First-principles data

Calculations on RbKCa2As2 [P4mm] with vdW-DF3-opt2 (remark: doubtful: it includes the strain energy of another functional's geometry) yield a formation energy of -0.90 eV atom⁻¹.
Calculations on SrRhF6 [R-3] with N12 (remark: doubtful: it includes the strain energy of another functional's geometry) yield a formation energy of -2.48 eV atom⁻¹.
With SCAN, we obtain for Sc2SeP [R-3m] a formation energy of -1.83 eV atom⁻¹.
With MACE-MPA-0 (machine-learned potential), we obtain for La3Y3Zn3Al2Ga [Imm2] a formation energy of -0.40 eV atom⁻¹.
With rVV10, we obtain for Sn3TeS2Se3 [P3m1] a formation energy of -0.30 eV atom⁻¹.
Calculations on TiPdPt [P63/mmc] with PET-OMAD-S (machine-learned potential) yield a formation energy of -0.80 eV atom⁻¹.
With LDA, we obtain for Hg2SiGePAs3 [P1] (remark: doubtful: it includes the strain energy of another functional's geometry) a formation energy of -0.01 eV atom⁻¹.
Calculations on In3Ga3N4As2 [P3m1] with PBEsol yield a formation energy of -0.03 eV atom⁻¹.
With r²SCAN, we obtain for CdP2 [I4_122] a formation energy of -0.18 eV atom⁻¹.
With r²SCAN, we obtain for TiRuGe [P-62m] a formation energy of -0.68 eV atom⁻¹.
Calculations on YCu3Sb2 [P-3m1] with PBEsol yield a formation energy of -0.33 eV atom⁻¹.
With r²SCAN, we obtain for InGa3P2As2 [Amm2] a formation energy of -0.43 eV atom⁻¹.
With PBEsol, we obtain for Tl3BiS4 [I4/mmm] a formation energy of -0.29 eV atom⁻¹.
With PBEsol, we obtain for NaAsSe2 [R3m] a formation energy of -0.51 eV atom⁻¹.
With HSE06, we obtain for KCP [Cc] a formation energy of 0.55 eV atom⁻¹.
With HSE06, we obtain for Ba2SrIn2AsP3 [Cm] a formation energy of -0.93 eV atom⁻¹.
Calculations on Ca2GdO3 [P-3m1] with MACE-MPA-0 (machine-learned potential) (remark: not the ground state) yield a formation energy of -3.03 eV atom⁻¹.
Calculations on ScRhNiCd [F-43m] with HSE06 yield a formation energy of -0.57 eV atom⁻¹.
With HSE06, we obtain for Na2CuPS4 [I-4] (remark: doubtful: it includes the strain energy of another functional's geometry) a formation energy of -0.77 eV atom⁻¹.
With PBEsol, we obtain for Ti3Pt4 [I4/mmm] a formation energy of -0.82 eV atom⁻¹.
With MS-PBEl, we obtain for TiGeTe [P4/nmm] a formation energy of -0.62 eV atom⁻¹.
Calculations on Si5C2Ge2Sn [R3m] with optB88-vdW yield a formation energy of 0.49 eV atom⁻¹.
With r²SCAN, we obtain for HgZn3Te4 [P3m1] a formation energy of -0.45 eV atom⁻¹.
Calculations on PdCuS2 [Pmna] with MS-PBEl yield a formation energy of -0.20 eV atom⁻¹.
Calculations on Sr2Cu [Pnnm] with r2SCAN+D3(BJ) (remark: doubtful: it includes the strain energy of another functional's geometry) yield a formation energy of 0.08 eV atom⁻¹.
With rMS-RPBEl, we obtain for Y4Rh3Pd [P4/mmm] a formation energy of -0.83 eV atom⁻¹.
Calculations on Ba2LaPdO6 [Fm-3m] with PBEsol yield a formation energy of -2.18 eV atom⁻¹.
Calculations on Nb3CN2 [Amm2] with TM (remark: doubtful: it includes the strain energy of another functional's geometry) yield a formation energy of -0.94 eV atom⁻¹.
Calculations on Li2MgGeSe3S [P1] with r2SCAN+SOC yield a formation energy of -1.09 eV atom⁻¹.
With BLYP, we obtain for BaPbPtO3 [C2/m] (remark: doubtful: it includes the strain energy of another functional's geometry) a formation energy of -1.57 eV atom⁻¹.
With r²SCAN, we obtain for Hf3TiCN3 [I4mm] a formation energy of -1.74 eV atom⁻¹.
Calculations on Rb2AuCuTe2 [C2/m] with PET-OMAD-S (machine-learned potential) yield a formation energy of -0.55 eV atom⁻¹.